formula & space group & method & spin magnetic moment of Fe [μ_B] & lab value \\
\hline
siderite (FeCO3) & R-3c & DFT (PBE) & 3.38 & ordered moment 5 μB (calcite type, for Fe, neutron diffraction) \\